DFT results

Task: estimate the rev-vdW-DF2 result for ScInN₂ (space group R-3m, rhombohedral).
Answer: ΔEf -0.9 eV per atom

Task: estimate the PBEsol result for TiNbC₂ (space group P4/mmm, tetragonal).
Answer: electronic DOS in a window of about ±0.2 eV centered on the Fermi energy 0.317 states/eV per atom, average electron speed at the Fermi level 6.305 10⁵ m/s, Hill-averaged shear modulus GH 213.2 GPa, Young's modulus (Voigt–Reuss–Hill average) 515.7 GPa, elastic stiffness c11 570.0 GPa and elastic stiffness c12 194.1 GPa

Q: What does PBE give for Cd2ZnSe3 (space group I-4m2)?
A: The bulk modulus K is 49 GPa.

Q: What does PBEsol give for germanium(IV) nitride (space group I-43d, cubic) (+1.2% uniaxial deformation along [110])?
A: The cell volume per atom is 11 Å3/atom.

Task: estimate the PBE result for Sr2CuO3 (space group Immm).
Answer: ΔEf -2.1 eV per atom

Task: estimate the LDA result for MnFePtNi (space group Pmm2, orthorhombic).
Answer: net spin moment 0.0 μB per atom

In the lab, AlSb (F-43m) shows a formation enthalpy of -50.4 kJ/mol, or -0.261 eV/atom (298 K).
Task: estimate the optB88-vdW result for aluminium antimonide (space group P4/mmm, tetragonal) (remark: doubtful: it includes the strain energy of another functional's geometry).
Answer: ΔEf 0.2 eV per atom

Task: estimate the PBE result for Li₂NaPb (space group Fm-3m, cubic).
Answer: calculated E_gap 0.0 eV

Task: estimate the PBEsol result for L12 NbRu3 (space group Pm-3m) (at 10 GPa).
Answer: cell volume per atom 14 Å3/atom

Q: What does PBE+D3(BJ) give for Mo₂S₃Te (space group P-6m2, hexagonal) (biaxial ε∥ = -2%, (0001) plane)?
A: The strain perpendicular to the (0001) plane is 0.844 %.

Task: estimate the PBE result for NaTl-type LiZn.
Answer: electronic DOS in a window of about ±0.2 eV centered on the Fermi energy 0.301 states/eV per atom and average electron speed at the Fermi level 10.34 10⁵ m/s

In the lab, unstrained AuCu3 (Pm-3m) shows a C44 of 66.3 GPa (single crystal). In the lab, unstrained AuCu3 (fcc, Fm-3m) shows a Young's modulus of 114.74 GPa (polycrystal). In the lab, unstrained AuCu3 (fcc, Pm-3m) shows a C11 of 190.7 GPa (single crystal, ordered) and a C12 of 138.3 GPa (single crystal, ordered).
Task: estimate the EAM (force field) result for L12 AuCu₃ (space group Pm-3m, cubic) (same cell size and shape as PdCu₃).
Answer: Hill-averaged shear modulus GH 32.61 GPa, Young's modulus (Voigt–Reuss–Hill average) 88.61 GPa, elastic stiffness c11 121.8 GPa, elastic stiffness c12 95.53 GPa, elastic stiffness c44 58.97 GPa and Poisson's ratio (Voigt–Reuss–Hill average) 0.358